DFT results

BiInTe in Pnma, orthorhombic | r2SCAN+rVV10 shifted to the HSE06 gap | index of refraction along a at a wavelength of 589 nm: 5.26 | refractive index nb at 589 nm: 5.51 | refractive index at 589 nm for light polarized along c: 4.26
CsICl2 in R-3m, rhombohedral | r2SCAN+rVV10 shifted to the HSE06 gap | refractive index at 589 nm (E ⊥ c): 1.50 | refractive index at 589 nm for light polarized along c: 2.05
Ba2Ta2O7 in C2/m | r2SCAN shifted to the HSE06 gap | index of refraction at 23° to the a-axis for a wavelength of 589 nm: 1.74 | principal index of refraction at λ = 589 nm with vibration direction 34° from c: 1.79 | refractive index nb at 589 nm: 1.80
KAlSe2 in C2/c, monoclinic | r2SCAN+rVV10 shifted to the HSE06 gap | refractive index nb at 589 nm: 2.08 | refractive index along a* (λ = 589 nm): 2.10 | refractive index at 589 nm for light polarized along c: 2.19
AgBiMo2O8 in I-4, tetragonal | r2SCAN shifted to the HSE06 gap + spin-orbit coupling | refractive index at 589 nm (E ⊥ c): 2.53 | refractive index at 589 nm for light polarized along c: 2.40
Na2VAs2 in Ibam, orthorhombic | r2SCAN shifted to the HSE06 gap | index of refraction along a at a wavelength of 589 nm: 2.82 | refractive index nb at 589 nm: 2.88 | refractive index at 589 nm for light polarized along c: 3.00
Ni(NO3)2 in R-3, rhombohedral | r2SCAN+U shifted to the HSE06 gap | refractive index at 589 nm (E ⊥ c): 1.80 | refractive index at 589 nm for light polarized along c: 1.74
Ba2Fe3HP6O22 in P-1, triclinic | r2SCAN+U shifted to the HSE06 gap | index of refraction at 44° to the a-axis for a wavelength of 589 nm: 1.73 | principal refractive index at 589 nm (38° from b): 1.74 | principal refractive index at 589 nm (52° from b): 1.78